[LDA] ZrHf₂S₄Se₂ (P3m1), +1% equibiaxial strain in (0001), other strain components zero: theoretical E_gap = 0.46 eV
[MS2] TiNbCN (P4/mmm): formation enthalpy = -1.03 eV per atom
[LDA] ordered ZnSn₀.₅Ge₀.₅N₂ (Pc), uniaxially strained by +1.5% along [001] (remark: doubtful: the differences between the cells may be largely numerical noise or rounding): electron effective mass = 0.10 m_e
[PET-OMAD-S (machine-learned potential)] Mo₆IrAu (Pm3̄) (remark: without LO-TO splitting): ω_max(Γ) = 242 1/cm